With PBEsol, we obtain for HfEr (space group P-6m2) a volume of 24.1 Å³/atom.
Calculations on ZrTa2VN4 (space group Cmmm) (at 3 GPa) with PBE yield a volume of 10.5 Å³/atom.
With MACE-MPA-0 (machine-learned potential), we obtain for Pt₃PdGe₂Si₂ (space group Pm) (-1.2% biaxial strain in the (001) plane) a volume of 15.7 Å³/atom.
Calculations on Fe₄MnW (space group P6₃mc) with PBEsol yield a volume of 11.3 Å³/atom.
Calculations on YLaO₃ (space group P-3m1) with MACE-MPA-0 (machine-learned potential) yield a volume of 15.2 Å³/atom.
Calculations on MoW₂O₉ (space group Cmmm) (+0.8% biaxial strain in the (001) plane) with PBEsol yield a volume of 15.2 Å³/atom.
Calculations on Co2PdMn (space group P21/m) with PBEsol yield a volume of 11.5 Å³/atom.
With PBEsol, we obtain for CuAu-ordered In₀.₅Ga₀.₅Sb (space group P-4m2) a volume of 31.5 Å³/atom.
With r2SCAN, we obtain for ScInN2 (space group Fd-3m) a volume of 12.0 Å³/atom.
Calculations on AlB3P4 (space group Pmm2) (at 1.5 GPa) with GFN1-xTB (tight binding) yield a volume of 17.3 Å³/atom.
Calculations on Ag₂As₂SnS₆ (space group P-3) with rev-vdW-DF2 (remark: doubtful: it relaxed to a cell whose proportions differ from the given one's by over 8%) yield a volume of 22.0 Å³/atom.
With r2SCAN, we obtain for ordered In₀.₂₅Al₀.₇₅As (space group P2/m) (at 5 GPa) a volume of 18.5 Å³/atom.